DFT results

intermetallic Sc14HfIn [P4/mmm]
functional: r2SCAN meta-GGA
V_zz at the Hf nucleus: 1.12 ×10²¹ V/m²
η_Q(Hf): 0.00
magnitude of the Hf quadrupole coupling constant: 91.2 MHz
max. NQR freq. (Hf): 19.5 MHz
V_zz at the In nucleus: 0.11 ×10²¹ V/m²
η_Q(In): 0.00

strontium nickel osmium oxide (Sr3NiOs2O9) [P-3m1]
functional: r2SCAN+U
V_zz at the Ni nucleus: 0.00 ×10²¹ V/m²

La4PPdTe2 [P2/m]
functional: r2SCAN+rVV10
V_zz at the P nucleus: 0.53 ×10²¹ V/m²
η_Q(P): 0.18

thallium strontium plutonium sulfide (Tl2SrPuS4) [P2/m]
functional: r2SCAN+rVV10
V_zz at the Sr nucleus: 3.67 ×10²¹ V/m²
η_Q(Sr): 0.71
magnitude of the Sr quadrupole coupling constant: 27.1 MHz
max. NQR freq. (Sr): 4.32 MHz

barium lanthanum selenide (Ba5LaSe6) [C2/m]
functional: r2SCAN+rVV10
V_zz at the La nucleus: 0.27 ×10²¹ V/m²
η_Q(La): 0.48
magnitude of the La quadrupole coupling constant: 1.36 MHz
max. NQR freq. (La): 0.284 MHz

C11b Al2Fe
functional: r2SCAN meta-GGA
V_zz at the Fe nucleus: -3.11 ×10²¹ V/m²
η_Q(Fe): 0.04
V_zz at the Al nucleus: -0.55 ×10²¹ V/m²
η_Q(Al): 0.13
magnitude of the Al quadrupole coupling constant: 1.93 MHz
max. NQR freq. (Al): 0.579 MHz

FeNa2O8RaV2 [C2/m]
functional: r2SCAN+U
V_zz at the Fe nucleus: 18.7 ×10²¹ V/m²
η_Q(Fe): 0.07
V_zz at the V nucleus: -2.16 ×10²¹ V/m²
η_Q(V): 0.14
magnitude of the V quadrupole coupling constant: 2.72 MHz
max. NQR freq. (V): 0.582 MHz

intermetallic Sr2Ca6Rh [Fm-3m]
functional: r2SCAN meta-GGA
V_zz at the Sr nucleus: 0.00 ×10²¹ V/m²
V_zz at the Ca nucleus: -1.97 ×10²¹ V/m²
η_Q(Ca): 0.00
magnitude of the Ca quadrupole coupling constant: 1.94 MHz
max. NQR freq. (Ca): 0.416 MHz
V_zz at the Rh nucleus: 0.00 ×10²¹ V/m²

intermetallic Co3NiAl4 [P4/mmm]
functional: r2SCAN meta-GGA
V_zz at the Ni nucleus: -0.39 ×10²¹ V/m²
η_Q(Ni): 0.26
magnitude of the Ni quadrupole coupling constant: 1.52 MHz
max. NQR freq. (Ni): 0.770 MHz

strontium palladium fluoride (Sr2PdF6) [Cmce]
functional: r2SCAN meta-GGA
V_zz at the Sr nucleus: 2.35 ×10²¹ V/m²
η_Q(Sr): 0.70
magnitude of the Sr quadrupole coupling constant: 17.3 MHz
max. NQR freq. (Sr): 2.77 MHz

niobium iridium antimonide (Nb6IrSb) [Pm-3]
functional: r2SCAN meta-GGA
V_zz at the Nb nucleus: -8.07 ×10²¹ V/m²
η_Q(Nb): 0.07
magnitude of the Nb quadrupole coupling constant: 62.4 MHz
max. NQR freq. (Nb): 10.4 MHz
V_zz at the Ir nucleus: 0.00 ×10²¹ V/m²
V_zz at the Sb nucleus: 0.00 ×10²¹ V/m²

Cs2Yb2SbP [P4mm]
functional: r2SCAN+rVV10
V_zz at the Sb nucleus: 7.00 ×10²¹ V/m²
η_Q(Sb): 0.00
magnitude of the Sb quadrupole coupling constant: 91.9 MHz
max. NQR freq. (Sb): 27.6 MHz
V_zz at the P nucleus: 1.26 ×10²¹ V/m²
η_Q(P): 0.00